Simulation summary

GGA-PBEsol run on La6FeRuBi2 in R3m (remark: doubtful: the cell and its end members may not have kept one structure) finished: energy of mixing from La3FeBi and La3RuBi in the R3m structure = -0.679 meV/atom